Calculated properties

When In2AlP3 (#12) (+1.5% biaxial strain in the (001) plane) is calculated with DFT (PBEsol), the D(E) averaged from about 0.2 eV below to about 0.2 eV above E_F is 0.319 states/eV per atom, the E_strained − E_unstrained is 3.047 meV atom⁻¹ and the half-trace of the in-plane stress tensor (compression negative) is 1.632 GPa.
We ran WC on cobalt sulfarsenide (CoAsS) (#31) and found that its D(E) averaged from about 0.2 eV below to about 0.2 eV above E_F is 0.091 states/eV per atom.